DFT results

According to PBE, ordered Hf₁.₅Zr₀.₅TaN₃ (space group C2) (-1.2% [001] uniaxial strain) has a mean density of states in a window of roughly ±0.4 eV centred on EF of 0.336 states/eV per atom, a strain energy per atom of 2.026 meV per atom and a uniaxial stress (tension positive) of -4.761 GPa.
According to rSCAN, AgBS₂ (space group Pmc2₁) has a mean density of states in a window of roughly ±0.4 eV centred on EF of 0.116 states/eV per atom.
According to PBEsol, WMo₂N₃ (space group P3̄m1) (biaxially strained by +1% in the (0001) plane) has a mean density of states in a window of roughly ±0.4 eV centred on EF of 0.457 states/eV per atom, a strain energy per atom of 4.218 meV per atom and a mean in-plane stress σ∥ (positive = tensile) of 6.982 GPa.
According to r2SCAN, HfTiNbN₃ (space group I4mm) has a mean density of states in a window of roughly ±0.4 eV centred on EF of 0.387 states/eV per atom.
According to PBE, HfWVC3 (space group P-3m1) has a mean density of states in a window of roughly ±0.4 eV centred on EF of 0.439 states/eV per atom.
At the rSCAN level, Ti2AlS4 (space group Fd-3m) (at 9 GPa) shows a mean density of states in a window of roughly ±0.4 eV centred on EF of 0.615 states/eV per atom.
According to PBEsol, ordered WGe₀.₂Si₁.₈ (space group Imm2) (-3.6% uniaxial deformation along [010], cell otherwise fixed) has a mean density of states in a window of roughly ±0.4 eV centred on EF of 0.153 states/eV per atom and a uniaxial stress (tension positive) of -16.79 GPa.
At the PBEsol level, NaNiO₂ (space group Cmcm) (in the ferromagnetic phase) (remark: doubtful: the average over energy may be far from the value at the Fermi level itself, and can even change the other way) shows a mean density of states in a window of roughly ±0.4 eV centred on EF of 0.353 states/eV per atom.
At the PBE level, Ru₃CoNi₈ (space group Pmmm) shows a mean density of states in a window of roughly ±0.4 eV centred on EF of 1.719 states/eV per atom, a spin polarization near EF of -8.14 % and a largest local magnetic moment (spin contribution) of 1.300 Bohr magnetons.
According to LDA, RuCoNi₂Si₈ (space group P2/m) (biaxially strained by -2% in the (001) plane) has a mean density of states in a window of roughly ±0.4 eV centred on EF of 0.255 states/eV per atom and a mean in-plane stress σ∥ (positive = tensile) of -6.460 GPa.
According to PBEsol, TiTaCo₈Cu₂ (space group R3m) (-2% [0001] uniaxial strain) has a mean density of states in a window of roughly ±0.4 eV centred on EF of 1.243 states/eV per atom, a spin polarization near EF of -47.04 %, a largest local magnetic moment (spin contribution) of 1.040 Bohr magnetons, a strain energy per atom of 4.018 meV per atom and a uniaxial stress (tension positive) of -5.616 GPa.
At the LDA level, B₂NP (space group P3m1) shows a mean density of states in a window of roughly ±0.4 eV centred on EF of 0.229 states/eV per atom.
According to r2SCAN, Nb₂CN (space group Imma) has a mean density of states in a window of roughly ±0.4 eV centred on EF of 0.345 states/eV per atom.
According to LDA, HfNbTi₂O₈ (space group Cmm2) (at a pressure of 10 GPa) (remark: doubtful) has a mean density of states in a window of roughly ±0.4 eV centred on EF of 0.359 states/eV per atom.
According to PBE, Au₂In₆Sn (space group P3̄m1) (P3̄m1 ordered phase, 17% dissimilar pairs) (remark: doubtful) has a mean density of states in a window of roughly ±0.4 eV centred on EF of 0.330 states/eV per atom.
At the LDA (VWN) level, Ru₄NiSi₁₀ (space group I4/m) (at the lattice parameters of Co₄NiSi₁₀) shows a mean density of states in a window of roughly ±0.4 eV centred on EF of 0.204 states/eV per atom.
According to AM05, Ba8Pb2AsP (space group Amm2) has a mean density of states in a window of roughly ±0.4 eV centred on EF of 0.587 states/eV per atom.
According to LAK, InGa₅NSb₅ (space group Pmm2) has a mean density of states in a window of roughly ±0.4 eV centred on EF of 0.111 states/eV per atom.
At the LDA level, CoNi₃Si₈ (space group I4/mmm) (remark: doubtful) shows a mean density of states in a window of roughly ±0.4 eV centred on EF of 0.169 states/eV per atom.
According to r2SCAN+rVV10, ZrMoO4 (space group P21) has a mean density of states in a window of roughly ±0.4 eV centred on EF of 0.386 states/eV per atom.
At the PBEsol level, Cu₂CoAl (space group P3̄m1) (+1.5% [0001] uniaxial strain) shows a mean density of states in a window of roughly ±0.4 eV centred on EF of 0.706 states/eV per atom and a largest local magnetic moment (spin contribution) of 1.717 Bohr magnetons.
At the PBE level, ordered Pt₂Ge₀.₅Si₀.₅ (space group P6̄) shows a mean density of states in a window of roughly ±0.4 eV centred on EF of 0.198 states/eV per atom.
At the PBEsol level, Nb₃Al₃C₅ (space group P6₃/mmc) shows a mean density of states in a window of roughly ±0.4 eV centred on EF of 0.298 states/eV per atom.
At the vdW-DF level, Ta₂NbC₃ (space group P6̄2c) shows a mean density of states in a window of roughly ±0.4 eV centred on EF of 0.553 states/eV per atom.
At the AM05 level, Pt₇NiGe₄Si₄ (space group Pm) (+1.5% (001) biaxial strain, out-of-plane dimension fixed) shows a mean density of states in a window of roughly ±0.4 eV centred on EF of 0.295 states/eV per atom.
At the LDA level, Mg₂CdWTe₆ (space group Pmmn) shows a mean density of states in a window of roughly ±0.4 eV centred on EF of 0.513 states/eV per atom.
At the LDA level, CuB₂I₈ (space group P3̄m1) shows a mean density of states in a window of roughly ±0.4 eV centred on EF of 0.448 states/eV per atom.
At the PBE level, NbSi₅C₃Ge₃ (space group P3m1) (biaxially strained by +2.4% in the (0001) plane) shows a mean density of states in a window of roughly ±0.4 eV centred on EF of 0.275 states/eV per atom, a strain energy per atom of 6.879 meV per atom and a mean in-plane stress σ∥ (positive = tensile) of 3.325 GPa.
According to r2SCAN, CoGa₃ (space group P4₂/mnm) (remark: doubtful: the average over energy may be far from the value at the Fermi level itself, and can even change the other way) has a mean density of states in a window of roughly ±0.4 eV centred on EF of 0.312 states/eV per atom.
According to PBEsol, PtCo2NiSi8 (space group C2/m) has a mean density of states in a window of roughly ±0.4 eV centred on EF of 0.209 states/eV per atom.
According to optB88-vdW, ordered ReS₁.₅Te₀.₅ (space group Imm2) has a mean density of states in a window of roughly ±0.4 eV centred on EF of 0.502 states/eV per atom.
According to r2SCAN, ScNi₆AsP₃ (space group P6̄m2) (+2.4% [0001] uniaxial strain) has a mean density of states in a window of roughly ±0.4 eV centred on EF of 0.517 states/eV per atom.